In2PBr (Pmn21) by HSE06@PBE (remark: doubtful: the k-points may have missed a band edge, or a crossing of bands) → calculated bandgap 0.71 eV